Computed values

Be3SrO4 (space group P-62c), neutral O-site vacancy (V_{O}) by r²SCAN with the RPA's correction → RPA-corrected vacancy formation energy of the most electronegative element 7.35 eV
WSi2P4 (space group R3m), neutral P-site vacancy (V_{P}) by r²SCAN with the RPA's correction → RPA-corrected vacancy formation energy of the most electronegative element 3.08 eV
B33 TiNi (space group Cmcm), neutral Ni vacancy by r²SCAN with the RPA's correction → RPA-corrected vacancy formation energy of the most electronegative element 2.07 eV